SiH$_{2}$Br$_{2}$ adsorbed on the W(110) surface was studied in rev-vdW-DF2 (remark: some starts fell apart, so it may be short-lived), where its d$_{min}$(Br–W), adsorbate Br to surface W equals 3.02 Å, its d$_{min}$(Si–W), adsorbate Si to surface W equals 2.48 Å, its d$_{min}$(H–W), adsorbate H to surface W equals 1.84 Å, its intra-adsorbate Br–Si bond length equals 2.34 Å and its intra-adsorbate Si–H bond length equals 1.72 Å.